Within TASK, N replacing O near the interface of an amorphous HfO2 layer on amorphous InGa3Zn2O8 (2.3 Å into the amorphous InGa3Zn2O8 from interface 1) (remark: one site in one model; a metastable level in HSE06; includes a wider rearrangement of the stack; the same calculation in HSE06 missed its lab check) is found to have a Fermi level above the amorphous InGa3Zn2O8 VBM at which charge states +3 and +2 have equal formation energy of 1.44 eV and a Fermi level above the amorphous InGa3Zn2O8 VBM at which charge states +2 and +1 have equal formation energy of 1.27 eV.
W replacing Ga near the interface of an amorphous Al2O3 layer on amorphous InGa3Zn2O8 (0.6 Å into the amorphous InGa3Zn2O8 from interface 1, at a site bonded to 4 O) was studied in TASK (remark: one site in one model; the glass itself may hold the carrier; includes a wider rearrangement of the stack; a lower state of another sort isn't counted; not converged with the cell's size), where its Fermi level above the amorphous InGa3Zn2O8 VBM at which charge states +3 and +1 have equal formation energy equals 2.63 eV.